Compound  Space group  System  Method  Remark  Result
bulk SnF4 crystal  I4/mmm  etch reaction SnF4(s) + 4 CH3COOH(g) → Sn(CH3COO)4(g) + 4 HF(g)  ωB97M-V//r2SCAN+rVV10  only r2SCAN+rVV10 has a lab check's verdict  overall reaction energy per atom removed 1.37 eV
dissociation of adsorbed Mo(PF3)3 into adsorbed Mo(PF3)2 and PF3 on the Si-terminated Mo5Si3(110) surface  -  -  RPBE//rev-vdW-DF2  this method puts whole depositions too far uphill  reaction energy (each species adsorbed separately) 0.00 eV
vapor-phase ligand metathesis of Sn(C2H5)Cl3 with Zn(C2H5)2 giving Sn(C2H5)2Cl2 and Zn(C2H5)Cl  -  -  ωB97X-D3(BJ)  -  activation entropy at 298 K and 1 bar (from separated reactants, singlet path) -204.2 J/(mol K); zero-point contribution to the activation enthalpy (from separated reactants, singlet path) 3.4 kJ/mol
SiO2/4H-SiC(1-100)  -  C atom (bonded to 1 C at 1.46 Å and 3 Si at 1.89 to 1.91 Å; bonded to the added C; 0.3 Å into the 4H-SiC from the interface) at interstitial C (charge -1; spin moment 1 μB; 1.1 Å into the amorphous SiO2 from the interface) in a stack  r2SCAN ΔSCF on HSE06 geometries  atoms' shifts narrowly missed their lab check; one small model of the interface; the mean of any spin-split line; includes a wider rearrangement of the stack; atoms move off their sites  core-level C 1s binding-energy shift (relative to the same atom without the defect) -1.17 eV
β-Si3N4(0001) surface with 6.0 NH2/nm² and 6.0 NH/nm²  -  reaction N-H* + N-Si(SiCl3)Cl2* → (N)2Si(SiCl3)Cl* + HCl (later ligand exchange; following N-H* + Si2Cl6 → N-Si(SiCl3)Cl2* + HCl; the grafted Si is bonded to one NH of the surface; SiCl3 = trichlorosilyl), in-plane supercell area 1.50 nm²  RPBE//r2SCAN+rVV10  r2SCAN+rVV10 missed its lab check on barriers; may be largely strain; other bonds change too; the saddle may be that of another motion  reverse barrier (largest rise from a minimum to a saddle) 0.58 eV
MoP  P-6m2  dissolved Na, rich limits set by the pure elements or spontaneous vacancies, ignoring other compounds  optB86b-vdW on r2SCAN geometries  the same calculation in r2SCAN missed its lab check; this route is in doubt  equilibrium activation energy of diffusion by Mo vacancies, from its most stable site (Mo-rich) 5.92 eV; equilibrium activation energy of diffusion by Mo vacancies, from its most stable site (P-rich) 4.55 eV
fluorinated anatase TiO2(101), with 5.2 terminal F and 5.2 bridging F per nm²  -  Hf atom (bonded to 4 Cl, and to F of the surface) of intact adsorbed HfCl4, surface concentration Γ = 0.86 nm⁻²  PBEsol ΔSCF on r2SCAN+rVV10 geometries  not checked against measurements; less sure for a transition metal in a compound  core-level Hf 4f7/2 binding-energy shift (relative to Hf bonded to 4 Cl in gaseous HfCl4) -1.44 eV
clean TiN(100)  -  surface Ti atom (bonded to 5 N, and to C of the adsorbate; 0.1 Å below the adsorbate-free surface's top heavy atom) beside the adsorbed product of the step CCTBA → CO* + C11H10Co2O5* (CCTBA dissociates at its Co-C bond), surface concentration Γ = 0.86 nm⁻²  r2SCAN+rVV10  the product may have lower forms  shortest bond length Ti-N 2.11 Å; longest bond length Ti-N 2.14 Å; bond length Ti-C (to the adsorbate) 2.18 Å